Computed values

r²SCAN+rVV10 run on isolated Cl adatom on Ir(111) (remark: this method missed its lab check on barriers) finished: adatom migration barrier for hopping in the most favorable direction = 0.152 eV
PBE0-D3(BJ)/SMD//B3LYP-D4 run on aqueous cleavage of the Si-Ge bond of Si(OSiH3)(GeH3)2-GeH3 (a cluster model of SiGe under its native oxide) by HF, 3 additional explicit H₂O, etchant at 1 mol L⁻¹, associative reaction path (remark: this method missed its lab check; ωB97M-V's barriers for Ge and SiGe are far above those from measured etch rates) finished: Gibbs free energy barrier at 25 °C (largest rise from the reactants or any preceding minimum) = 86.3 kJ/mol, log10 of the reaction rate per bond in 1/s from the Eyring equation at 25 °C with 1 M etchant = -2.3